DFT results

In5PAs4 (space group I-4m2), +2.4% biaxial strain in the (001) plane by SevenNet-l3i5+D3(BJ) (machine-learned potential) (remark: without LO-TO splitting) → highest zone-center phonon 313 cm-1
ordered Al₂CS₀.₅Se₀.₅ (space group I4̄), shear strain of +1.8% between the [100] and [001] directions by DFT (r2SCAN) (remark: without LO-TO splitting) → highest zone-center phonon 761 cm-1
As₂MgO₆ (space group P3̄1m), uniaxially strained by -2.4% along [112̄0], zero transverse strain by SevenNet-l3i5 (machine-learned potential) (remark: without LO-TO splitting) → highest zone-center phonon 717 cm-1
TaAu (space group Cmme) by DFT (PBEsol) (remark: without LO-TO splitting) → highest zone-center phonon 185 cm-1
WRh4 (space group I4/mmm) by DFT (PBEsol) (remark: without LO-TO splitting) → highest zone-center phonon 243 cm-1
Mg2YN (space group R-3m) by DFT (r2SCAN) (remark: without LO-TO splitting) → highest zone-center phonon 454 cm-1
As₂Cd (space group Pna2₁) by DFT (r2SCAN) (remark: without LO-TO splitting) → highest zone-center phonon 262 cm-1
CdHg4Se3Te2 (space group Imm2), +0.8% biaxial strain in the (001) plane by PET-OMat-S (machine-learned potential) (remark: without LO-TO splitting) → highest zone-center phonon 154 cm-1
Ca₂LaO₆Ta (space group R3̄) by DFT (r2SCAN) (remark: without LO-TO splitting) → highest zone-center phonon 764 cm-1
K₂Se₃Sn (space group P1̄), -0.5% equibiaxial strain in (001) by DFT (r2SCAN) (remark: without LO-TO splitting) → highest zone-center phonon 267 cm-1
CsCl-type AlRh, (110) biaxial strain, ε_∥ = -3%, ε_⊥ = 0 by CHGNet 0.3.0 (machine-learned potential) (remark: without LO-TO splitting) → highest zone-center phonon 231 cm-1
Ga₂InP₂Sb (space group Imm2), under uniaxial strain of -1.5% in the [010] direction by hybrid DFT (HSE06) (remark: without LO-TO splitting) → highest zone-center phonon 344 cm-1